DFT results

Si dangling bond with three Si back-bonds in the near-interface region of Si(001) covered by SiO2, model 3, 0.8 Å into the Si from interface 2, total charge 0, reaction: Si• + NH3 → Si-NH2 + H
functional: r²SCAN + harmonic transition-state theory
remark: one path at one site in one model; the bonds that change differ from those named; the released atom ends up bonded, not free; the products have a lower arrangement; only H's modes are counted; no tunnelling; not checked against measurements
k_H/k_D for the reverse reaction at 125 °C: 2.2
k_H/k_D for the reverse reaction at 400 °C: 1.7

near-interface Si dangling bond (back bonds: 2 N, 1 O) in Si2N2O on Si(001), 3.4 Å into the amorphous Si2N2O from interface 2, total charge 0, reaction: Si• + HF → Si-F + H
functional: r²SCAN + harmonic transition-state theory
remark: one path at one site in one model; the released atom ends up bonded, not free; an end point may not be fully relaxed; more than one step, with one saddle converged; only H's modes are counted; no tunnelling; not checked against measurements
k_H/k_D for the reverse reaction at 125 °C: 1.9
k_H/k_D for the reverse reaction at 400 °C: 1.6

V_O near the interfaces of SiO2 on the two polar faces of 4H-SiC, 3.5 Å into the amorphous SiO2 from interface 1, the Si face, (0001), of 4H-SiC against SiO2, total charge +1, reaction: Si-H-Si → Si-Si + H on a nearby anion
functional: r²SCAN + harmonic transition-state theory
remark: one path at one site in one model; the products have a lower arrangement; only H's modes are counted; no tunnelling; not checked against measurements
k_H/k_D for the reverse reaction at 125 °C: 4.0
k_H/k_D for the reverse reaction at 400 °C: 2.4